According to PBEsol, SnZr4C2Se (P-6m2) has a N(E) within ~0.2 eV of E_F of 0.350 states/eV per atom, a G_H of 98.26 GPa, a polycrystalline Young's modulus (Hill) of 241.5 GPa, a C11 of 260.2 GPa, a C12 of 75.21 GPa and a C13 of 98.39 GPa.